First-principles data

manganese selenate (Cmcm, orthorhombic), biaxially strained by -1.5% in the (001) plane by CHGNet 0.3.0 (machine-learned potential) -> energy relative to the unstrained cell 1.373 meV/atom, mean in-plane stress, positive in tension -1.074 GPa
La4Ni6Au2SiGe7 (I-42m, tetragonal), biaxially strained by +2% in the (001) plane by DFT (PBEsol) (remark: doubtful) -> energy relative to the unstrained cell 6.623 meV/atom
fcc elemental silver, biaxially strained by -1.5% in the (111) plane by PBEsol+D3(BJ) (remark: doubtful: the k-mesh, or the interpolation on it, may be too coarse) -> energy relative to the unstrained cell 6.474 meV/atom, mean in-plane stress, positive in tension -4.299 GPa
B1 indium(III) nitride, biaxially strained by -1.6% in the (001) plane by SevenNet-l3i5 (machine-learned potential) -> energy relative to the unstrained cell 6.033 meV/atom, mean in-plane stress, positive in tension -4.799 GPa
HgGeSe (Pmn21, orthorhombic), +3.6% biaxial strain parallel to (001), zero out-of-plane strain by DFT (PBEsol) (remark: doubtful) -> energy relative to the unstrained cell 11.34 meV/atom
Ga6NP5 (P3m1, trigonal), biaxially strained by +0.5% in the (0001) plane by SCAN+rVV10 -> energy relative to the unstrained cell 0.834 meV/atom, mean in-plane stress, positive in tension 1.021 GPa
Pb7S5Se2 (C2/m, monoclinic), biaxially strained by -1.5% in the (001) plane by PET-MAD-S 1.6 (machine-learned potential) -> energy relative to the unstrained cell 3.235 meV/atom, mean in-plane stress, positive in tension -1.263 GPa
wurtzite ZnSe (P63mc), -2.25% uniaxial strain along [1-100], other dimensions held by PET-MAD-S 1.6+D3(BJ) (machine-learned potential) -> energy relative to the unstrained cell 3.760 meV/atom, uniaxial stress, positive in tension -2.423 GPa